Simulation summary

Formula, Space group, Case, experimental value, Functional, ΔEf [eV atom⁻¹]
CaNaP, "P4/nmm, #129", -, -, DFT-r2SCAN, -0.96
Li2MgO4Ti, "I-4m2, #119", -, -, DFT-r2SCAN, -2.86
Bi3Ca5Hg, "P63/mcm, #193", -, -, r²SCAN+rVV10, -0.95
OPb, "P4/nmm, #129", -, "formation enthalpy = -219 kJ/mol (α, tetragonal)", DFT-HSE06, -1.05
F4H2Sr, "P4/mmm, #123", -, -, DFT-r2SCAN, -2.78
BrCY, "C2/m, #12", -, -, r²SCAN+rVV10, -1.31
SiI2, Pnma, -, -, optB86b-vdW, -0.26
Co3Sc2Si, "R-3m, #166", -, -, DFT-PBE, -0.59
CaF6Sn2, "P-1, #2", -, -, r²SCAN+rVV10, -3.06
Au5MgPr2Zn2, "R-3m, #166", -, -, DFT-r2SCAN, -0.63
IrO2, "P-3m1, #164", treated as non-magnetic, "IrO2 (P42/mnm): formation enthalpy = -241.5 kJ/mol, or -0.8343 eV/atom (298 K)", DFT-r2SCAN, -0.65
CsLiO4W, "F-43m, #216", -, -, DFT-r2SCAN, -2.42
BaPtSr, "F-43m, #216", -, -, DFT-r2SCAN, -0.68
Nb, Im-3m, -, -, DFT-r2SCAN, 0.00
LiCa2Tl, Fm-3m, -, -, DFT-r2SCAN, -0.36
Hg3Zr, "Pm-3m, #221", -, -, DFT-r2SCAN, -0.12